Calculated properties

DD-RSH-CAM with spin-orbit coupling predicts that Cd3SiO5 in P4/nmm has a calculated energy by which the lowest direct gap exceeds the band gap with the DD-RSH-CAM functional of 0.00 eV.